According to r2SCAN+rVV10, NbTa2Br2Cl5 [C2/m] has a crystallographic density D_x of 5.58 g cm⁻³, a formation energy with respect to competing phases of 65 meV per atom and a cohesive energy of 4.66 eV per atom.